Crystal, System, Method, Remark, Average bond length of 2-fold coordinated O at the positive polar surface [Å], Average net atomic charge (Bader) of oxygen with 2 cation neighbors at the polarization's positive face [e], Average bond length of 3-fold coordinated O at the positive polar surface [Å], Average net atomic charge (Bader) of oxygen with 3 cation neighbors at the polarization's positive face [e]
unsupported 8-cation-layer (011) slab cleaved from ferroelectric o-Hf0.5Zr0.5O2 (Pca21), "polar axis c, Hf and Zr in alternate planes, at -3% biaxial strain, bare", r2SCAN+rVV10, not checked against measurements; it may have no barrier to the lower form; only metastable, 2.01, -1.28, 2.16, -1.34